Ca2Lu2O5 (space group C2/m) was studied in hybrid DFT (HSE06), where its theoretical least direct gap equals 5.09 eV.
Fe2SbO6 (space group C2/m) was studied in DFT (r2SCAN), where its density equals 5.29 g/cm³, its energy above competing phases equals 108 meV/atom, its cohesive energy equals 4.65 eV/atom and its states at Fermi level equals 0.12 per eV per atom.
Within DFT (r2SCAN), Li2BaPbF6 (space group Fm-3m) is found to have a net moment of 0.0 μB per atom.
hexagonal GeSb2Te4 (space group R-3m) was studied in r2SCAN+rVV10, where its density equals 6.33 g/cm³, its energy above competing phases equals 2 meV/atom and its cohesive energy equals 2.91 eV/atom. Experiment gives GeSb2Te4 (R-3m) a density of 6.467 g/cm³ (stable, layered, calculated from lattice parameters).
CaMg3Cd2P4 (space group P-3m1) was studied in DFT (r2SCAN), where its theoretical band gap equals 1.6 eV.
Cs6Cu3Cl10 (space group Fmmm) was studied in r2SCAN+rVV10, where its theoretical band gap equals 0.5 eV.
Na2CdHfF8 (space group I-4) was studied in hybrid DFT (HSE06), where its theoretical least direct gap equals 7.61 eV.
MnSn2O6 (space group P42/mnm) was studied in r2SCAN+U, where its largest atomic moment equals 2.66 μB, its magnetisation equals 0.35 T and its lead of parallel spins over the best other order equals 3 meV per magnetic atom.
AgSn3SbTe5 (space group R3m) was studied in r2SCAN+rVV10, where its net moment equals 0.0 μB per atom.
Cs4Ni3PdCl12 (space group Im-3m) was studied in r2SCAN+U+rVV10, where its largest atomic moment equals 1.63 μB and its magnetisation equals 0.00 T.
Within DFT (r2SCAN), K2TiBr6 (space group Fm-3m) is found to have a net moment of 0.0 μB per atom.
YIn3Cl6 (space group P21/c) was studied in DFT (r2SCAN), where its electronic permittivity by r2SCAN equals 4.18.
Within hybrid DFT (HSE06), NaLu5S8 (space group C2/m) is found to have a theoretical band gap of 2.4 eV.
CaS2O6 (space group R-3) was studied in DFT (r2SCAN), where its density equals 2.23 g/cm³, its energy above competing phases equals 41 meV/atom and its cohesive energy equals 4.69 eV/atom.
Within DFT (r2SCAN), YBe2F7 (space group C2/m) is found to have an energy of formation of -3.8 eV per atom.
CrVTe2I (space group Pnma) was studied in r2SCAN+rVV10, where its lead of parallel spins over the best other order equals 11 meV per magnetic atom.
V2ReN2 (space group I4/mmm) was studied in DFT (r2SCAN), where its theoretical band gap equals 0.0 eV.
Within hybrid DFT (HSE06), K2CoO3 (space group Cmce) is found to have a theoretical band gap of 3.1 eV.
Within a learned potential, harmonic, on a structure that the potential relaxed and DFT didn't, Li5BC2 (space group C2/m) is found to have a lowest optical phonon at Γ (negative if imaginary) by a learned potential of 145 cm⁻¹, a highest phonon at Γ without the LO shift by a learned potential of 1457 cm⁻¹, a lowest phonon among the waves that double the cell (negative if imaginary) by a learned potential of 66 cm⁻¹, a most imaginary phonon (negative, or 0 if there is none) by a learned potential of 0 cm⁻¹, a top of the phonon spectrum by a learned potential of 1506 cm⁻¹ and a mean phonon frequency by a learned potential of 448 cm⁻¹.
Within DFT-PBEsol, Rb2LiAlF6 (space group Fm-3m) is found to have a net moment of 0.0 μB per atom.
Within DFT-PBE, ErMg2 (space group P63/mmc) (remark: 4f moments left out) is found to have a net moment of 0.0 μB per atom.
ThOSe (space group P4/nmm) was studied in r2SCAN+rVV10, where its density equals 9.52 g/cm³, its energy above competing phases equals -109 meV/atom and its cohesive energy equals 7.24 eV/atom. When it is measured, the density is 9.49 g/cm³ (PbFCl type, X-ray density, X-ray diffraction).
Within DFT (r2SCAN), CaMn2SnBi (space group P3m1) is found to have a volume of 27 Å³ per atom.
Within DFT-PBE, LiBaGdTe3 (space group Cmcm) is found to have a net moment of 0.0 μB per atom.